{"compound": "bixbyite In2O3", "space_group": "No. 206", "system": "pair made of Mg incorporated on the In sublattice and Si incorporated on the In sublattice, charge state 0, at the In site coordinated by 6 O at 2.13–2.23 Å", "method": "DFT (r2SCAN)", "remark": "such values missed their lab check, which had only other elements", "In 3d initial-state CLS (binding-energy scale, perfect-crystal reference) of one atom at a distance of 3.8 Å from the defect centre [eV]": -0.03, "In 3d initial-state CLS (binding-energy scale, perfect-crystal reference) of one atom at a distance of 4.4 Å from the defect centre [eV]": -0.12, "In 3d initial-state CLS (binding-energy scale, perfect-crystal reference) of one atom at a distance of 4.6 Å from the defect centre [eV]": -0.22, "In 3d initial-state CLS (binding-energy scale, perfect-crystal reference) of one atom at a distance of 5.7 Å from the defect centre [eV]": 0.38}